First-principles data

compound, case, method, remark, result
hydroxylated m-ZrO2(-111) with 4.5 bridging OH/nm², "tetrakis(dimethylamido)hafnium adsorbed on a full inhibitor layer of butylphosphonic acid (bound by BuPO3H2 + OH* → PC4H10O3* + H2O; 4.5 per nm²), less one molecule per cell,, 1.33 nm² cell", transition-state theory on ωB97M-V//r2SCAN+rVV10, not checked against measurements; the reference layer relaxed to a lower form; with estimated vibrations, molecular desorption activation energy from the local Arrhenius slope at 250 °C 0.80 eV; log10 of the rate coefficient for molecular desorption in s⁻¹ at 150 °C 9.5; log10 of the rate coefficient for molecular desorption in s⁻¹ at 250 °C 11.4; log10 of the rate coefficient for molecular desorption in s⁻¹ at 350 °C 12.6
single Ag atom on freestanding pristine monolayer GaS, "where it lands, in a periodic sheet of 64 atoms", HSE06+rVV10 on r2SCAN+rVV10 geometries, -, highest occupied eigenvalue aligned to the electrostatic vacuum potential on the atom's side -4.25 eV; LUMO energy relative to the vacuum level on the atom's side -3.59 eV
Pbcn-phase HfO2 with Ti substituting 9.38% of the cations, "stress-free, one quasi-random Hf29Ti3O64 cell", r2SCAN+rVV10, -, mean atomic charge of Ti from Bader analysis 2.38 e; mean atomic charge of Hf from Bader analysis 2.74 e; mean atomic charge of O from Bader analysis -1.35 e
surface-hydroxylated α-Al2O3(0001) with bridge-bonded OH at an areal density of 15.3 nm⁻², "band of the Si-Cl stretch of Cl bonded to Si (mixed with the motion of the slab's own bonds; one mode per cell) at the reacting site after the step O-H* + SiH2Cl2 → O-SiH2Cl* + HCl, 1.4 nm² cell", rev-vdW-DF2, "such values missed their lab check in r2SCAN+rVV10; the product may have lower forms; less sure, as it couples to atoms that were held", harm. freq. 472 cm-1
"hydrogenated amorphous silicon carbonitride (a-SiCN:H, 39 at.% H, Si36N22C28H54 cell)", "reaction Si-N + NH3 → Si-NH2 + H-N of one molecule with one Si-N bond, mean over 3 typical bonds", r2SCAN on r2SCAN+rVV10 geometries, "barely checked against measurements; the glass is a bond-switching model; probably about 0.2 eV too low, to judge by coupled cluster on molecules; at some sites the attacked bond doesn't fully break; at some sites a higher saddle may lie on the way", ΔE‡ (relative to the separated gas molecule and glass) 2.56 eV; activation barrier ΔE‡ referenced to the molecule's most stable precursor state at the bond 2.54 eV
SiCl(SH)(g) dissociating to SiCl(g) and SH(g), -, r2SCAN-D4//ωB97X-D3(BJ), not checked against measurements, "bond strength (BDE, 0 K) 3.61 eV"
a Si dangling bond (backed by three Si) near the interface of SiO2 on Si0.75Ge0.25(001) strained to Si, "0.8 Å into the Si0.75Ge0.25 from interface 2, total charge 0, reaction: Si• + H2O → Si-OH + H", LC-ωPBE + transition-state theory with a kT/h prefactor, "one path at one site in one model; the bonds that change differ from those named; the released atom ends up bonded, not free; the reactants have a lower arrangement; not checked against measurements", log10 of the ZPE-corrected forward rate constant in s⁻¹ at 125 °C 4.0; log10 of the ZPE-corrected forward rate constant in s⁻¹ at 400 °C 7.9
aqueous cleavage of the Si-O bond of SiF3-OB(OH)3⁻ (a cluster model of borosilicate glass) by water, "3 further explicit waters, in pure water, associative path", LC-ωPBE-D3(BJ)/SMD//B3LYP-D4, "this method missed its lab check; in ωB97M-V/SMD it lies below a neighboring minimum, so is no barrier from that side", "ΔG‡(TS2, H transfer) measured from the separated reactants at 25 °C 14.5 kJ/mol"
F-terminated m-HfO2(-111) (18.3 F nm⁻²), "ligand transfer F* + SiCl4 → Cl* + SiFCl3, which hands Cl to a top Hf atom (originally bonded to 5 F and 3 O), 1.31 nm² cell", HSE06-D3(BJ)//r2SCAN+rVV10, "r2SCAN+rVV10 missed its lab check on barriers; other bonds change too; the product has a lower form; the starting site has a lower form; the surface is metastable, as it has a lower form", "overall barrier height with desorption, max(E_j − E_i) for state j after state i 1.24 eV"
the gas-phase dissociative electron attachment e⁻ + InMe(dmp) → InMe⁻ + dmp, dmp: 3-dimethylaminopropyl, PBE0-D3(BJ)//ωB97X-D3(BJ), not checked against measurements, thermochemical threshold at 0 K 1.27 eV
the gas-phase reaction AlH2Cl → AlH2 + Cl, -, a collision-limit estimate on r2SCAN-D4//PBE0-D3(BJ) with Lindemann falloff, not checked against measurements, "common logarithm of an upper bound to k in s⁻¹ at 300 °C, N2 bath gas at 100 Pa -32.1"
InP, "oxygen interstitial (O_i), neutral", r2SCAN meta-GGA, "rough, as an atom is too loosely held to be harmonic", O–P stretching force constant for the nearest P atom 30.3 eV/Å²; O–In stretching force constant for the nearest In atom 10.2 eV/Å²; k_stretch(O–In) for the 2nd closest In atom to O 0.4 eV/Å²; k_stretch(O–P) for the 2nd closest P atom to O 1.2 eV/Å²; O–P stretching force constant for the 3rd nearest P atom 1.1 eV/Å²
low-density amorphous structure of InGaZnO4 at 4.75 grams per cubic centimetre, "O atom (neighbours Zn at 1.95 Å (which has 3 O), Zn at 2.09 Å (3 O), In at 2.15 Å (5 O), In at 2.18 Å (5 O); 2.77 Å from the defect) at an O vacancy holding one H (charge -1; as H on metal; the missing O was bonded to 1 In and 3 Zn; nearest metals Zn at 1.7 Å, In at 2.0 Å, Zn at 2.3 Å, Zn at 3.1 Å and Zn at 3.2 Å)", r2SCAN ΔSCF, "not checked against measurements; a learned potential made the glass; it may ionize in a larger cell; metals trap two of the electrons, and in HSE06 such forms are almost never as stable as charge +1; without the cell's charged background, about 0.2 eV higher per unit of positive charge", XPS chemical shift ΔE_b of the O 1s level relative to its mean in the defect-free film 0.18 eV
regular Si-O bond near the interface of SiO2 on the polar faces of GaN, "1.3 Å into the amorphous SiO2 from interface 1, the Ga face, (0001), of GaN against SiO2, total charge 0, reaction: Si-O + H2O → Si-OH + H-O", HSE06 hybrid DFT, "one path at one site in one model; an end point may not be fully relaxed; more than one step, with one saddle converged; not checked against measurements", E_a (forward) 2.17 eV
amorphous gallium zinc oxide with an atomic Ga:Zn ratio of 5:1, "O atom (bonded to 3 Ga; 3.10 Å from the defect) at an O vacancy holding one H (charge -1; as H on metal; the missing O was bonded to 3 Ga; nearest metals Ga at 1.5 Å, Ga at 1.7 Å, Ga at 2.1 Å, Ga at 3.2 Å and Ga at 3.4 Å)", LAK on r2SCAN geometries, "such values missed their lab check; a learned potential made the glass; metals trap two of the electrons, and in HSE06 such forms are almost never as stable as charge +1", nuclear quadrupole coupling constant C_Q of ¹⁷O 5.62 MHz
gas-phase dissociation FeCp(NH2)⁺ → Fe(NH2) + Cp⁺, -, ωB97M-V//ωB97X-D3(BJ), not checked against measurements; a structure keeps a stray imaginary mode; a ground state's spin is unsure, ΔE_diss(0 K) 4.64 eV
gas-phase dissociative electron attachment e⁻ + MoCl5(OMe2) → MoCl5⁻ + Me2O, -, r2SCAN-D4//ωB97X-D3(BJ), not checked against measurements, thermochemical threshold at 0 K -3.25 eV
gas-phase dissociation Ge(OMe)3 → Ge(OMe)2 + OCH3, -, PBE0-D3(BJ)//ωB97X-D3(BJ), not checked against measurements, "bond strength (BDE, 0 K) 1.43 eV"
Ta + Ta system (two neutral atoms in free space), "lowest electronic state found, head-on collision, by centre-of-mass energy", scalar-relativistic PBE0, "not checked against measurements; lacks spin-orbit coupling, which matters here", r_min at 1 eV 1.759 Å; r_min at 3 eV 1.700 Å; r_min at 10 eV 1.575 Å; r_min at 30 eV 1.404 Å; r_min at 100 eV 1.181 Å
a-SiO2 slab with 4.1 surface OH per nm², "reaction O-H* + APTES → O-Si(OEt)2(C3H8N)* + EtOH (APTES = (3-aminopropyl)triethoxysilane), 1.45 nm² cell, gas at 10 Pa", transition-state theory on optB88-vdW//r2SCAN+rVV10, r2SCAN+rVV10 missed its lab check on sticking probabilities; a lower path may exist; one patch of a glass that a learned potential made; the slab has a lower form; with estimated vibrations, Arrhenius parameter E_a for the rate constant from the adsorbed state at 250 °C 1.25 eV; log10 of the rate constant from the adsorbed state in s⁻¹ at 250 °C 0.8; log10 of the reverse rate constant in s⁻¹ at 250 °C 6.4; log10 of the reaction probability at 250 °C -2.2
surface reaction SiI2CH2CHCH2* → SiICH2CHCH2* + I* on the Ni-terminated δ-Ni2Si(100) surface (axes b < a < c), -, optB88-vdW//rev-vdW-DF2, the same calculation in rev-vdW-DF2 missed its lab check, activation energy from the adsorbed reactant 0.02 eV
clean Ru(0001), "MoCl5 adsorbed on a full inhibitor layer of butanethiol (bound by BuSH → C4H9S* + ½ H2; 5.7 per nm²), less one molecule per cell,, 1.57 nm² cell", optB88-vdW//r2SCAN+rVV10, "not checked against measurements; it binds more strongly between the inhibitors; the adsorbed precursor is ionized, so this holds only at about one per cell", "energy of molecular adsorption, with negative values meaning bound -1.95 eV"
"bare, unpassivated (110) RuAl", "Co atom (bonded to 5 C and Co, and to 2 Al and Ru of the surface) of intact adsorbed dicobalt hexacarbonyl tert-butylacetylene, coverage 1.00 per nm²", RPBE ΔSCF on r2SCAN+rVV10 geometries, "not checked against measurements; at best metastable, as a reacted form is lower; less sure for a transition metal in a compound", "core-level Co 2p3/2 binding-energy shift (relative to Co bonded to 5 C and Co in gaseous CCTBA, after adding the adsorbate-free surface's work function) -3.03 eV"
an O vacancy holding one H in amorphous In-Zn oxide (In:Zn = 1:3), mean over sites, HISS, a learned potential made the glass; not checked against measurements; only 10 of 21 sites gave a value; in r2SCAN it would probably ionise first at some sites, "easiest single-hop barrier for hydrogen migration among the metal cations, charge state +1 1.53 eV"
"In-Ga-Zn oxide (amorphous, 2:1:1 metal atomic ratio)", "13 O atoms (those within 4 Å of the defect) at interstitial H (charge -1; as H on metal; nearest metals In at 1.8 Å, In at 1.9 Å, Ga at 2.8 Å, In at 3.4 Å and Ga at 3.5 Å)", r2SCAN meta-GGA, "not checked against measurements; a learned potential made the glass; usually not the lowest form at this charge; without the cell's charged background, about 0.2 eV higher per unit of positive charge", "mean O 1s ΔBE (initial state, same atoms, defective minus defect-free) -0.10 eV"
anatase (TiO2), "aluminum substituting for titanium (Al_Ti), charge 0, spin 1/2, about Cs symmetry, nucleus: Ti with 6 O at 1.88 to 2.28 Å, 2.28 Å from the atom with the most spin", r2SCAN on HSE06 geometries, "a lower, rearranged state exists; in a test radical the isotropic part was over 25% off the all-electron value", ⁴⁷Ti isotropic hyperfine coupling constant 2.43 MHz; ⁴⁷Ti anisotropic hyperfine coupling b (A∥ = a + 2b) 0.09 MHz
substitutional Ga atom in the top layer of Nb(110), -, RPBE on rescaled rev-vdW-DF2 geometries, the same calculation in rev-vdW-DF2 missed its lab check on pure metals, "E_subst for Ga replacing Nb, with μ(Ga) = E(GaH3, gas) − (3/2)E(H2, gas) and μ(Nb) = E(solid Nb) per atom -2.27 eV; seg. energy (ref. like site at depth 4.6 Å, negative favors this site) -0.44 eV"
wurtzite Al0.67Sc0.33N doped with 8.33% Ga on the cation sites, "(0001) film at 0% biaxial strain, one quasi-random Al28Sc16Ga4N48 cell, single domain", DFT (PBEsol), the same calculation in r2SCAN+rVV10 missed its lab check, "out-of-plane d33,f of a substrate-clamped film 13.66 pm/V"
gas-phase reaction ZrH4 + HF → ZrH3F + H2, -, CCSD(T)//PBE0-D3(BJ), not checked against measurements, "heat of reaction at 298 K (ΔH, negative if exothermic) -239.5 kJ/mol"
"In-Ga-Zn oxide (amorphous, 2:1:2 metal atomic ratio)", "O atom (bonded to 2 In and 2 Zn; 3.26 Å from the defect) at an O vacancy holding one H (charge -1; as H on metal; the missing O was bonded to 3 In; nearest metals In at 2.1 Å, In at 2.1 Å, In at 2.2 Å, Ga at 3.3 Å and In at 3.3 Å)", r2SCAN meta-GGA, "such values missed their lab check; a learned potential made the glass; metals trap two of the electrons, and in HSE06 such forms are almost never as stable as charge +1", nuclear quadrupole coupling constant C_Q of ¹⁷O 3.41 MHz; η_Q 0.25
Si3Ge (P-4m2) with P on 0.694% of the Si sites (2.5×10²⁰ cm⁻³), "ordered alloy, periodic array of neutral dopants, site beside 4 Si, at the undoped r2SCAN lattice, site symmetry -42m, no spin-orbit coupling", TASK on r2SCAN geometries, "not checked against measurements; another form is close in energy, and other methods may prefer it", Fermi energy measured from the bottom of the conduction band for rigid filling of the undoped host bands with as many electrons 0.297 eV; rigid-band density of states at the Fermi level of the undoped host at the same electron concentration 2.2e+21 per eV per cm³
amorphous indium zinc oxide with an atomic In:Zn ratio of 1:2, "Zn atom (bonded to 4 O at 1.91 to 2.12 Å), defect-free, quenched sample 2", HSE06 on r2SCAN geometries, such values missed their lab check; a learned potential made the glass, C_Q(⁶⁷Zn) 14.7 MHz